K4Sr2TiAs4 (space group No. 9)
functional: r²SCAN+rVV10
mean K Bader volume: 23.6 Å3
mean Sr Bader volume: 22.0 Å3
mean Ti Bader volume: 11.9 Å3
mean As Bader volume: 47.6 Å3

chalcopyrite ZnSnN2 (space group I-42d)
functional: DFT-HSE06
calculated minimum direct energy gap: 1.18 eV
calculated energy gap including spin-orbit interaction: 1.18 eV
calculated direct gap E_g,dir with spin-orbit coupling included: 1.18 eV

KSi2O3N (space group No. 182)
functional: DFT-r2SCAN
minimum Si–N interatomic distance: 1.63 angstrom
minimum Si–O interatomic distance: 1.65 angstrom
minimum K–N interatomic distance: 2.87 angstrom

PbFe(BO3)2 (space group R-3)
functional: r²SCAN+U
magnetic moment: 0.4 μB per atom

MgCl2·10H2O (space group No. 12)
functional: r²SCAN+rVV10
CBM effective mass: 0.46 m₀

La4GeCBi (space group Cmcm)
functional: DFT-r2SCAN
intraband plasma frequency: 1.99 eV
v_F,rms: 3.18 ×10⁵ m/s
ρλ: 41.9 ×10⁻¹⁶ Ω m²
smallest principal plasma frequency: 1.34 eV
ħω_p (max): 2.40 eV
product of resistivity and electron mean free path along the most favourable axis: 28.9 ×10⁻¹⁶ Ω m²

GeH2At2 (space group No. 12)
functional: r²SCAN shifted to the HSE06 gap + SOC
refractive index n in the crystallographic c direction at λ = 589 nm: 2.90
RI at 589 nm (along a): 4.63
n (E ∥ b, λ = 589 nm): 4.64

Sc5CoPt2In2 (space group No. 127)
functional: DFT-r2SCAN
DOS at E_F: 0.58 per eV per atom